Computed values

tetragonal CdZn4S3Se2 (I4mm) | HSE06 | formation enthalpy -0.62 eV per atom
monoclinic HgCu2SiSTe2Se (Cm) | r2SCAN+rVV10 | formation enthalpy -0.26 eV per atom
orthorhombic GaCu4Sc (Cmmm) | r2SCAN | formation enthalpy -0.27 eV per atom
rhombohedral Al3Ga3InSb7 (R3m) | LDA (remark: doubtful: it includes the strain energy of another functional's geometry) | formation enthalpy -0.14 eV per atom
BaSc2AgZn (I4mm) | r2SCAN | formation enthalpy -0.05 eV per atom
orthorhombic Zr3N2O3 (Cmcm) | r2SCAN | formation enthalpy -2.90 eV per atom
NbTaW2Si2 (Fmm2) | HSE06 | formation enthalpy -0.40 eV per atom
MgZnCdSSe2 (Cc) | r2SCAN | formation enthalpy -1.07 eV per atom
trigonal Cu3KSSe (P3m1) | PBEsol | formation enthalpy -0.42 eV per atom
tetragonal CsHI2 (I4/mcm) | r2SCAN | formation enthalpy -1.04 eV per atom
TiMoAlN (P-6m2) | MS2 | formation enthalpy -0.74 eV per atom
SnPbS4 (P21/c) | rev-vdW-DF2 (remark: doubtful: it includes the strain energy of another functional's geometry) | formation enthalpy -0.38 eV per atom
orthorhombic NbTiSi4 (F222) | HSE06 | formation enthalpy -0.60 eV per atom
rhombohedral Cu3Ba (R-3m) | SOGGA11 | formation enthalpy -0.07 eV per atom
monoclinic Ga3Al2Sb2As3 (Cm) | PBEsol | formation enthalpy -0.25 eV per atom
Ta4Mo3Pt (Pmmm) | PBEsol | formation enthalpy -0.30 eV per atom
orthorhombic CuAg7 (Fmmm) | PBEsol | formation enthalpy 0.04 eV per atom
trigonal Ga2Sc4CN (P-3m1) | PBEsol | formation enthalpy -0.94 eV per atom
rhombohedral CaSrO2 (R-3m) | RPA@r2SCAN | formation enthalpy -3.11 eV per atom
tetragonal Al2GaTa (I4/mmm) | PET-OMat-S (machine-learned potential) | formation enthalpy -0.29 eV per atom
rhombohedral ZnMg3S4 (R-3m) | r2SCAN | formation enthalpy -1.44 eV per atom
SiGe7 (P3m1) | r2SCAN | formation enthalpy 0.01 eV per atom
trigonal Pt3TeSSe4 (P3m1) | LDA (remark: doubtful: it includes the strain energy of another functional's geometry) | formation enthalpy -0.38 eV per atom
cubic AlGa3 (Pm-3m) | PBEsol | formation enthalpy 0.03 eV per atom
cubic VHf3C4 (Pm-3m) | r2SCAN | formation enthalpy -0.91 eV per atom
Ta2ZrV2N5 (P3m1) | r2SCAN | formation enthalpy -1.28 eV per atom
triclinic Ga3AlCaO7 (P1) | r2SCAN | formation enthalpy -2.56 eV per atom
orthorhombic Pt2Nb (Immm) | r2SCAN | formation enthalpy -0.78 eV per atom
orthorhombic FeCoB2 (Amm2) | PBEsol | formation enthalpy -0.45 eV per atom
rhombohedral SnScSbTe4 (R3m) | r2SCAN (remark: doubtful: it includes the strain energy of another functional's geometry) | formation enthalpy -0.62 eV per atom
orthorhombic Zn3Se2Te (C222) | LDA (remark: doubtful: it includes the strain energy of another functional's geometry) | formation enthalpy -0.55 eV per atom
RbK2Nb3O9 (P3m1) | PBEsol | formation enthalpy -2.62 eV per atom